DFT results

Al<sub>10</sub>Ga<sub>2</sub>As<sub>7</sub>PSb<sub>4</sub> in Cm, No. 8 by HSE (remark: doubtful: it includes the strain energy of another functional's geometry) → GaAl<sub>5</sub>As<sub>4</sub>Sb<sub>2</sub>–GaAl<sub>5</sub>P<sub>4</sub>Sb<sub>2</sub> mixing energy (P3m1 endmembers as reference) 3.859 meV atom⁻¹
Al<sub>10</sub>Ga<sub>2</sub>As<sub>3</sub>P<sub>5</sub>Sb<sub>4</sub> in Cm, No. 8 by optPBE-vdW → GaAl<sub>5</sub>As<sub>4</sub>Sb<sub>2</sub>–GaAl<sub>5</sub>P<sub>4</sub>Sb<sub>2</sub> mixing energy (P3m1 endmembers as reference) 5.297 meV atom⁻¹